Computed values

CdO [Fm-3m], temperature: 300 by DFT-HSE06 → lattice thermal conductivity in its best direction at 300 K by the Boltzmann equation in HSE06 9.77 W/(m K), mean lattice thermal conductivity with one isotope of each element at 300 K by the Boltzmann equation in HSE06 9.88 W/(m K), share of the heat-carrying phonons' scattering that is by four-phonon collisions at 300 K by the Boltzmann equation in HSE06 23.3 %, free path beyond which half of the heat is carried at 300 K by the Boltzmann equation in HSE06 53.3 nm, lattice thermal conductivity along a at 300 K by the Boltzmann equation in HSE06 9.77 W/(m K), lattice thermal conductivity along b at 300 K by the Boltzmann equation in HSE06 9.77 W/(m K)
Sc4Se3S2 [C2/m] by DFT-PBEsol → volume 21 Å³ per atom
Rb2BaO2 [Pbcn], temperature: 300 by DFT-r2SCAN → lattice thermal conductivity in its best direction at 300 K by the Boltzmann equation in r2SCAN 0.98 W/(m K), mean lattice thermal conductivity with one isotope of each element at 300 K by the Boltzmann equation in r2SCAN 0.87 W/(m K), share of the heat-carrying phonons' scattering that is by four-phonon collisions at 300 K by the Boltzmann equation in r2SCAN 14.2 %, free path beyond which half of the heat is carried at 300 K by the Boltzmann equation in r2SCAN 6.1 nm, lattice thermal conductivity along a at 300 K by the Boltzmann equation in r2SCAN 0.74 W/(m K), lattice thermal conductivity along b at 300 K by the Boltzmann equation in r2SCAN 0.88 W/(m K)
Sr5Cu2O8 [I4/mmm] by r2SCAN+U → calculated least direct gap 0.74 eV
FeSbO4 [Cmmm] by Boltzmann equation in r2SCAN+U (remark: without scattering by spins) → ratio of the best direction's lattice thermal conductivity to the worst's at 300 K by the Boltzmann equation in r2SCAN+U 2.27, lattice thermal conductivity in its worst direction at 300 K by the Boltzmann equation in r2SCAN+U 18.63 W/(m K), mean lattice thermal conductivity at 300 K by the Boltzmann equation in r2SCAN+U 29.42 W/(m K), mean lattice thermal conductivity in r2SCAN+U at 300 K in grains of 20 nm 9.52 W/(m K)
WRh5 [Cmcm] by DFT-r2SCAN → magnetic moment 0.0 μB per atom
Zr3S [Cmcm], wavelength: 633, thickness: 10 by PBEsol, for the best-conducting or the mean polarisation (remark: above a zero of ε1 at 0.81 eV that is too damped to count) → energy of the lowest plasmon for the best-conducting or the mean polarisation 18.61 eV
Sr5Ti5O13 [P-1], (02-1) face by DFT-r2SCAN → surface energy 1.2 J/m²
WSiO5 [C2/c] by DFT-HSE06 → formation energy -2.4 eV per atom
thortveitite-type In2Si2O7 by PBE0 → formation energy -2.4 eV per atom
Er4CdS7 [Cm], (010) face by r2SCAN+rVV10 → surface energy 1.2 J/m²
kagome-staircase Ni3V2O8, (131) face by r2SCAN+U+rVV10 → surface energy 1.4 J/m²
Sc4AsS3 [R-3m], spin-orbit: if heavy by DFT-r2SCAN → logarithmic mean energy of the phonons that couple in r2SCAN, with any correction for spin-orbit coupling 18.4 meV, London penetration depth without defects in r2SCAN, with any correction for spin-orbit coupling 49 nm, coherence length without defects in r2SCAN, with any correction for spin-orbit coupling 240 nm, spread of the superconducting gap over the Fermi surface in r2SCAN, with any correction for spin-orbit coupling 81 %, product of λ and the phonons' mean square energy in r2SCAN, with any correction for spin-orbit coupling 257 meV²
Sr4GeN4 [C2/c], (021) face by DFT-r2SCAN → surface energy 0.7 J/m²
MgHg4S5 [I-4m2] by DFT-HSE06 → formation energy -0.5 eV per atom
TiSn3O8 [Immm] by Boltzmann equation in the hybrid HSE06 → share of the lattice thermal conductivity that is tunnelling between modes in HSE06 at 300 K 2.02 %, ratio of the best direction's lattice thermal conductivity to the worst's at 300 K by the Boltzmann equation in HSE06 1.50, lattice thermal conductivity in its worst direction at 300 K by the Boltzmann equation in HSE06 17.27 W/(m K), mean width of the phonons, as a share of their frequency, in HSE06 at 300 K 1.4 %, mean lattice thermal conductivity at 300 K by the Boltzmann equation in HSE06 20.95 W/(m K)
Cu2HgSiTe3Se [Cm] by DFT-r2SCAN → volume 27 Å³ per atom
half-Heusler FeTiTe by r2SCAN+rVV10 → volume 16 Å³ per atom
Li3VSe4 [P-43m] by DFT-HSE06 → calculated least direct gap 2.72 eV
LiNbO3-type MgSnO3 by r2SCANh → volume 11 Å³ per atom
La3Mg7In4 [C2/m], (001) face by r2SCAN+rVV10 → work function 3.6 eV
CaZnAl3 [I4mm] by DFT-r2SCAN → volume 20 Å³ per atom
FeIrO4 [Cmmm] by DFT-r2SCAN → calculated band gap 0.0 eV
Zn2NiTa2O8 [C2/c] by r2SCAN+U (remark: the magnetic order is undecided) → magnetic moment 0.2 μB per atom